## cerium iron silicide (CeFeSi$_{2}$) in P$\bar{1}$
r2SCAN meta-GGA results
shear modulus: 76.0 GPa
Young's modulus: 178 GPa
Poisson ratio: 0.17
density: 6.12 g/cm³
hydrostatic bulk modulus: 89.1 GPa
universal anisotropy index: 0.20

## Ni7ZnAs2 in I4/mmm
r2SCAN meta-GGA results
shear modulus: 61.1 GPa
Young's modulus: 164 GPa
Poisson ratio: 0.35
density: 8.46 g/cm³
hydrostatic bulk modulus: 178 GPa
universal anisotropy index: 1.2

## Rh3PtZn4 in P4/mmm
r2SCAN meta-GGA results
shear modulus: 81.4 GPa
Young's modulus: 215 GPa
Poisson ratio: 0.32
density: 11.8 g/cm³
hydrostatic bulk modulus: 198 GPa
universal anisotropy index: 0.71

## Li$_{3}$VO$_{4}$·8H$_{2}$O in P1
r2SCAN+rVV10 results
shear modulus: 14.0 GPa
Young's modulus: 37.8 GPa
Poisson ratio: 0.35
density: 1.70 g/cm³
hydrostatic bulk modulus: 42.7 GPa
universal anisotropy index: 0.25

## Zr$_{4}$PdGa intermetallic in I422
r2SCAN meta-GGA results
shear modulus: 16.8 GPa
Young's modulus: 48.2 GPa
Poisson ratio: 0.43
density: 7.41 g/cm³
hydrostatic bulk modulus: 119 GPa
universal anisotropy index: 14

## Ta$_{5}$WMo$_{6}$ intermetallic in Immm
r2SCAN meta-GGA results
shear modulus: 95.1 GPa
Young's modulus: 253 GPa
Poisson ratio: 0.33
density: 14 g/cm³
hydrostatic bulk modulus: 252 GPa
universal anisotropy index: 0.37

## double perovskite AgAuCl$_{6}$Cs$_{2}$ in I4/mmm
r2SCAN+rVV10 results
shear modulus: 12.0 GPa
Young's modulus: 30.7 GPa
Poisson ratio: 0.28
density: 4.57 g/cm³
hydrostatic bulk modulus: 23.1 GPa
universal anisotropy index: 0.63

## zirconium zinc oxide (Zr$_{3}$ZnO) in Cmcm
r2SCAN meta-GGA results
shear modulus: 81.3 GPa
Young's modulus: 205 GPa
Poisson ratio: 0.26
density: 6.96 g/cm³
hydrostatic bulk modulus: 143 GPa
universal anisotropy index: 0.32

## calcium platinum gold germanide (Ca$_{2}$Pt$_{3}$AuGe$_{4}$) in P$\bar{4}$m2
r2SCAN meta-GGA results
shear modulus: 24.7 GPa
Young's modulus: 69.2 GPa
Poisson ratio: 0.40
density: 9.97 g/cm³
hydrostatic bulk modulus: 112 GPa
universal anisotropy index: 1.0

## BaLaZn10 in Pmmm
r2SCAN meta-GGA results
shear modulus: 32.4 GPa
Young's modulus: 83.6 GPa
Poisson ratio: 0.29
density: 6.88 g/cm³
hydrostatic bulk modulus: 66.5 GPa
universal anisotropy index: 0.79

## CaCoIr$_{2}$Ga$_{4}$ intermetallic in R$\bar{3}$m
r2SCAN meta-GGA results
shear modulus: 48.4 GPa
Young's modulus: 125 GPa
Poisson ratio: 0.30
density: 9.59 g/cm³
hydrostatic bulk modulus: 93.2 GPa
universal anisotropy index: 2.2

## BaPdAl intermetallic in P4/nmm
r2SCAN+rVV10 results
shear modulus: 11.1 GPa
Young's modulus: 27.8 GPa
Poisson ratio: 0.25
density: 5.49 g/cm³
hydrostatic bulk modulus: 12.8 GPa
universal anisotropy index: 2.7

## C$_{3}$Ca$_{3}$Se in P1
r2SCAN meta-GGA results
shear modulus: 23.3 GPa
Young's modulus: 61.6 GPa
Poisson ratio: 0.32
density: 3.07 g/cm³
hydrostatic bulk modulus: 49.9 GPa
universal anisotropy index: 12

## K$_{4}$O$_{4}$Si in P2$_{1}$/c
r2SCAN meta-GGA results
shear modulus: 12.8 GPa
Young's modulus: 34.5 GPa
Poisson ratio: 0.35
density: 2.62 g/cm³
hydrostatic bulk modulus: 38.5 GPa
universal anisotropy index: 2.2

## Zr$_{6}$GaSn intermetallic in Pm$\bar{3}$
r2SCAN meta-GGA results
shear modulus: 54.6 GPa
Young's modulus: 140 GPa
Poisson ratio: 0.28
density: 7.07 g/cm³
hydrostatic bulk modulus: 105 GPa
universal anisotropy index: 0.31

## Mn6ZnGeN2 in P4/mmm
r2SCAN meta-GGA results
shear modulus: 64.5 GPa
Young's modulus: 162 GPa
Poisson ratio: 0.25
density: 6.54 g/cm³
hydrostatic bulk modulus: 109 GPa
universal anisotropy index: 0.18